DFT results

With HSE06 ΔSCF on r2SCAN+rVV10 geometries, we obtain for a Si atom (in C3H8Si; bonded to 3 C, and to N of the surface) of reacted SiMe3Cl (split into C3H8Si (on N and Si), H (on N) and Cl (on Si)) on adsorbate-free β-Si3N4(0001) (coverage 0.67 × 10¹⁴ cm⁻²) (remark: not checked against measurements; the surface is metastable, as it has a lower form; other products may be lower) a Si 2p3/2 binding energy minus that of Si bonded to 3 C and one Cl in Si(CH3)3Cl gas of -0.82 eV.